DFT results

La2NiIr3Ga4 (P-4m2) / r2SCAN / unscreened plasma energy of free electrons 3.94 eV / least unscreened plasma energy over polarisations 2.88 eV / lowest plasmon 13.98 eV / sunlight absorbed by an opaque piece 40 % / daylight through a 10 nm film 22 % / width of hyperbolic range 0.00 eV
YNi₄Ga₈ (#139) / r2SCAN / unscreened plasma energy of free electrons 4.58 eV / least unscreened plasma energy over polarisations 4.14 eV / lowest plasmon 15.29 eV / sunlight absorbed by an opaque piece 41 % / daylight through a 10 nm film 22 % / width of hyperbolic range 0.00 eV
HfNiCuAl (#186) / r2SCAN / unscreened plasma energy of free electrons 3.34 eV / least unscreened plasma energy over polarisations 2.47 eV / lowest plasmon 15.23 eV / sunlight absorbed by an opaque piece 50 % / daylight through a 10 nm film 25 % / width of hyperbolic range 0.00 eV
BaLaIr₄Ge₄ (#123) / r2SCAN / unscreened plasma energy of free electrons 3.33 eV / least unscreened plasma energy over polarisations 2.79 eV / lowest plasmon 13.56 eV / sunlight absorbed by an opaque piece 51 % / daylight through a 10 nm film 32 % / width of hyperbolic range 0.20 eV
La₂MgAg₃Zn₄ (#115) / r2SCAN / unscreened plasma energy of free electrons 5.03 eV / least unscreened plasma energy over polarisations 4.31 eV / lowest plasmon 11.24 eV / plasmonic quality −ε1/ε2 at 633 nm 0.60 / sunlight absorbed by an opaque piece 30 % / daylight through a 10 nm film 35 %
ErCuGe (#186) / r2SCAN / unscreened plasma energy of free electrons 2.04 eV / least unscreened plasma energy over polarisations 1.32 eV / lowest plasmon 15.24 eV / sunlight absorbed by an opaque piece 48 % / daylight through a 10 nm film 15 % / width of hyperbolic range 0.00 eV
Pd4Cu3Zn (I4/mmm) / r2SCAN / unscreened plasma energy of free electrons 5.72 eV / plasmonic quality −ε1/ε2 at 633 nm 0.39 / sunlight absorbed by an opaque piece 37 % / daylight through a 10 nm film 25 % / width of hyperbolic range 0.00 eV / mean interband ε2 from 800 to 2500 nm 24
Co4SnSb12 (Im-3) / r2SCAN / unscreened plasma energy of free electrons 2.94 eV / lowest plasmon 16.53 eV / sunlight absorbed by an opaque piece 43 % / daylight through a 10 nm film 10 % / mean interband ε2 from 800 to 2500 nm 24
La₂Mg₄RuAg (#38) / r2SCAN / unscreened plasma energy of free electrons 3.07 eV / least unscreened plasma energy over polarisations 2.16 eV / lowest plasmon 10.61 eV / plasmonic quality −ε1/ε2 at 633 nm 0.29 / sunlight absorbed by an opaque piece 40 % / daylight through a 10 nm film 28 %
TaFeIr2 (P4/mmm) / r2SCAN / unscreened plasma energy of free electrons 4.30 eV / least unscreened plasma energy over polarisations 3.72 eV / lowest plasmon 15.15 eV / sunlight absorbed by an opaque piece 42 % / daylight through a 10 nm film 15 % / width of hyperbolic range 0.00 eV
Ca₂Cu₄GaGe₃ (#115) / r2SCAN / unscreened plasma energy of free electrons 5.89 eV / least unscreened plasma energy over polarisations 5.43 eV / lowest plasmon 14.17 eV / plasmonic quality −ε1/ε2 at 633 nm 0.73 / sunlight absorbed by an opaque piece 34 % / daylight through a 10 nm film 40 %
YIr₃P (#107) / r2SCAN / unscreened plasma energy of free electrons 3.53 eV / least unscreened plasma energy over polarisations 2.81 eV / plasmonic quality −ε1/ε2 at 633 nm 0.12 / sunlight absorbed by an opaque piece 40 % / daylight through a 10 nm film 23 % / mean interband ε2 from 800 to 2500 nm 46
MgTiPdZn (#216) / r2SCAN / unscreened plasma energy of free electrons 3.49 eV / lowest plasmon 13.17 eV / plasmonic quality −ε1/ε2 at 633 nm 0.14 / sunlight absorbed by an opaque piece 43 % / daylight through a 10 nm film 33 % / mean interband ε2 from 800 to 2500 nm 45
ScCu6Zn6 (Immm) / r2SCAN / unscreened plasma energy of free electrons 4.88 eV / least unscreened plasma energy over polarisations 4.59 eV / lowest plasmon 12.94 eV / plasmonic quality −ε1/ε2 at 633 nm 1.2 / sunlight absorbed by an opaque piece 25 % / daylight through a 10 nm film 33 %
CaY₄Au₅ (#123) / r2SCAN / unscreened plasma energy of free electrons 4.91 eV / least unscreened plasma energy over polarisations 4.25 eV / lowest plasmon 11.05 eV / plasmonic quality −ε1/ε2 at 633 nm 0.90 / sunlight absorbed by an opaque piece 36 % / daylight through a 10 nm film 58 %
LaOs₂Al₂B (#123) / r2SCAN / unscreened plasma energy of free electrons 2.81 eV / least unscreened plasma energy over polarisations 2.59 eV / lowest plasmon 15.09 eV / sunlight absorbed by an opaque piece 52 % / daylight through a 10 nm film 34 % / width of hyperbolic range 0.00 eV